Simulation summary

According to HSE, TiCu<sub>3</sub>LiTe<sub>4</sub> (P-43m) has a bulk modulus of 36 GPa. At the MACE-MPA-0 (machine-learned potential) level, RhIr<sub>5</sub>Si<sub>4</sub> (C2/m) shows a bulk modulus of 245 GPa. At the PET-OMAD-S (machine-learned potential) level, α-cadmium diphosphide shows a bulk modulus of 62 GPa. At the HISS level, AgCuZnSiTe2Se2 (P1) shows a bulk modulus of 55 GPa.